Simulation summary

When 2H-TaSe2 in P63/mmc (+2.25% shear strain between [1-100] and [0001]) is calculated with HSE06+D3(BJ), the calculated bandgap is 0.00 eV. Measurements on unstrained TaSe2 (2H, P63/mmc) find a band gap of 0 eV (a metal, no gap).

We ran HSE06 hybrid DFT on FrBrCl in C2/m and found that its calculated bandgap is 3.75 eV.

We ran r2SCAN meta-GGA on RuGe$_2$ in C2/m, #12 (at 15 GPa) and found that its calculated bandgap is 0.00 eV.

When NaLuPoTe in P3m1 (3 + 3 superlattice) is calculated with DD-r²SCANH, the calculated bandgap is 1.86 eV.